Calculated properties

At the r2SCAN level, HfP2S6 in Fdd2, no. 43 (-1% biaxial strain in the (001) plane) shows a maximum first-shell bond length around sulfur of 2.031 Å and a lattice strain Δd/d_0 of the (001) planes of 0.385 %.